crystal & space group & functional & remark & volume [Å³/atom] \\
\hline
cubic GaTi$_3$C & Pm-3m, no. 221 & LDA & - & 13.6 \\
tetragonal ZnNi$_9$Sb$_2$ & P4/mmm, no. 123 & HSE06 & doubtful & 12.3 \\
1T-ZrSe2 & P-3m1 & rev-vdW-DF2 & - & 25.1 \\
Ta4O5 & I4/m & PBEsol & - & 10.8 \\